r²SCAN+rVV10 run on BaCdSbF (space group P4/nmm) finished: B_0 = 46 GPa
r2SCAN meta-GGA run on La5GaSn2 (space group I4/mcm) finished: formation energy = -0.74 eV atom⁻¹
r2SCAN meta-GGA run on AgZnInSe3 (space group Cm) finished: calculated band-gap energy = 0.38 eV
HSE06 hybrid DFT run on Cu2HgGeTe3S (space group Cm) finished: calculated E_g^dir = 0.52 eV, calculated E_g (with SOC) = 0.38 eV, calculated density = 6.39 g/cm³, energy above the lowest-energy combination of other phases = 32 meV per atom
r2SCAN meta-GGA run on Fe3CoGa(10-10) slab (space group R-3m) finished: work function Φ = 4.15 eV
r2SCAN meta-GGA run on LaAu3Ge2 (space group C2/m), neutral vacancy on the La sublattice, La-rich finished: ΔE_f = 4.29 eV
r2SCAN meta-GGA run on Ag2BeGeS4 (space group I-4) finished: calculated band-gap energy = 1.96 eV
r2SCAN meta-GGA run on Ba2CuWO6 (space group I4/mmm) finished: crystal elongation from the Wulff construction = 1, Wulff shape flatness = 1.06, dominant facet family's share of the equilibrium crystal shape (ECS) area = 58 %, Wulff-averaged surface energy = 0.856 J m-2, 5 nm particle formation energy = -2.408 eV atom⁻¹, Wulff shape sphericity Ψ = 0.91
r²SCAN+U run on wolframite-type manganese molybdate (space group P2/c) finished: minimum anti-site pair energy = 2.39 eV
r²SCAN+rVV10 run on Sr3CaHf4O12 (space group Pm) finished: calculated band-gap energy = 4.81 eV
r2SCAN meta-GGA run on chromium gallium carbide (Cr2GaC) (space group P63/mmc), (10-10) surface finished: r2SCAN energy change on adsorption of N2 without dissociation = -0.79 eV
r2SCAN meta-GGA run on ErCu3Se3 (space group R-3), no spin finished: B_0 = 69 GPa